[DFT (r2SCAN)] Y2C2Se [C2/c]: daylight through a 10 nm film = 57 %
[DFT (r2SCAN)] Ca2CuRhN2 [Pmmm]: daylight through a 10 nm film = 52 %
[DFT (r2SCAN)] orthorhombic SrSeF [Immm]: daylight through a 10 nm film = 75 %
[DFT (r2SCAN)] monoclinic RhPt3Sn4 [P2/m]: daylight through a 10 nm film = 33 %
[DFT (r2SCAN)] hexagonal LuOs3B2 [P6/mmm]: daylight through a 10 nm film = 37 %
[DFT (r2SCAN)] SrPdGa [P63/mmc]: daylight through a 10 nm film = 47 %
[DFT (r2SCAN)] Sr2Ag3Ga [Pmm2]: daylight through a 10 nm film = 39 %
[r2SCAN+rVV10] tetragonal Ba2RhBiN [P4/mmm]: daylight through a 10 nm film = 47 %